Simulation summary

## C$_{21}$H$_{12}$OTe$_2$ (space group P2/c, no. 13)
r²SCAN+rVV10 results
formation enthalpy: 0.06 eV/atom

## Cr$_3$Zr$_4$C$_2$N$_5$ (space group R3m, no. 160)
PBEsol results
formation enthalpy: -1.06 eV/atom

## Sn$_2$Cu$_2$PtCoZr$_2$ (space group P$\bar{4}$m2, no. 115)
HSE06 results
formation enthalpy: -0.46 eV/atom

## V$_2$PdSe$_6$ (space group C2/m, no. 12)
SevenNet-l3i5 (machine-learned potential) results
remark: doubtful: it includes the strain energy of another functional's geometry
formation enthalpy: -0.49 eV/atom

## RhCr (space group Amm2, no. 38)
HSE06 results
remark: doubtful: it includes the strain energy of another functional's geometry
formation enthalpy: 0.46 eV/atom

## NbHf$_3$C$_2$Si$_2$ (space group P3m1, no. 156)
r²SCAN results
formation enthalpy: -0.82 eV/atom

## ordered PtGe$_{0.5}$Si$_{0.5}$ (space group Pmma, no. 51)
SevenNet-l3i5 (machine-learned potential) results
formation enthalpy: -0.46 eV/atom

## Fe$_6$MnGe (space group P$\bar{6}$m2, no. 187)
SevenNet-0 (machine-learned potential) results
formation enthalpy: -0.05 eV/atom

## Al$_8$Cu$_4$Lu (space group I4/mmm, no. 139)
r²SCAN-L results
remark: doubtful: it includes the strain energy of another functional's geometry
formation enthalpy: -0.30 eV/atom

## ordered In$_{0.25}$Al$_{0.75}$P$_{0.25}$As$_{0.75}$ (space group P3m1, no. 156)
r²SCAN results
formation enthalpy: -0.55 eV/atom

## ordered Hg$_{0.6}$Zn$_{0.4}$S$_{0.2}$Te$_{0.8}$ (space group R3m, no. 160)
MS1 results
remark: doubtful: it includes the strain energy of another functional's geometry
formation enthalpy: -0.28 eV/atom

## CuCoBa$_2$N (space group P4/mmm, no. 123)
r²SCAN results
remark: doubtful
formation enthalpy: -0.26 eV/atom